- Sr2ScO3F [#129]: PBEsol hole eff. mass (directional harmonic avg.) 1.697 mₑ, Hill shear modulus 47.86 GPa, E_Hill 124.4 GPa, elastic stiffness c11 172.0 GPa, elastic stiffness c12 69.87 GPa
- Mg3ZnSe3Te [#25]: PBEsol (remark: doubtful) hole eff. mass (directional harmonic avg.) 0.694 mₑ
- InGaS2Se [#8]: TM hole eff. mass (directional harmonic avg.) 0.938 mₑ
- SrCaSn [#216]: TASK (remark: doubtful) hole eff. mass (directional harmonic avg.) 1.415 mₑ
- Sr2Bi2Cu2S4TeSe [#38]: PBEsol hole eff. mass (directional harmonic avg.) 0.611 mₑ
- SrScCuSeTe2 [#63]: r²SCAN-L hole eff. mass (directional harmonic avg.) 0.364 mₑ
- Ga4AlP3As2 [#160]: r²SCAN hole eff. mass (directional harmonic avg.) 0.200 mₑ
- Cs6TaNbPo8 [#215]: LAK hole eff. mass (directional harmonic avg.) 0.880 mₑ
- Na2H2Cl3F [#6]: r²SCAN (remark: doubtful) hole eff. mass (directional harmonic avg.) 2.447 mₑ
- AlSiO3 [P-31m]: TASK hole eff. mass (directional harmonic avg.) 1.010 mₑ
- W2SeTe3 [#26]: LDA hole eff. mass (directional harmonic avg.) 1.308 mₑ
- BaYCuSe3 [#11]: MS-PBEl (remark: doubtful) hole eff. mass (directional harmonic avg.) 0.918 mₑ